compound  case  functional  Ga-Cl distance at the transition state (a bond that the reaction forms) [Å]  As-H distance at the transition state (a bond that the reaction forms) [Å]  scissile Cl–H bond length in the transition structure [angstrom]  As-Ga bond length at the saddle point, shorter of two broken bonds [angstrom]  transition-state As-Ga bond length, longer of the two bonds broken [angstrom]  lower bound for the imaginary wavenumber at the transition state [cm^-1]
GaAs(110) (clean surface)  etch step *Ga + *AsH2 + HCl(g) → *Ga-Cl + AsH3(g) (HCl turning AsH2 into AsH3; once the site has reacted with 2 HCl), 1.35 nm² surface cell  r2SCAN+rVV10  2.41  1.81  1.59  2.69  2.78  447